DFT results

formula & symmetry & case & functional & calculated band gap [eV] \\
\hline
HfSn3O8 & P1 & using the HfZr3O8 cell parameters & DFT (LDA) & 2.30 \\
Ba2LaCoO6 & Fm-3m & - & SCAN & 0.00 \\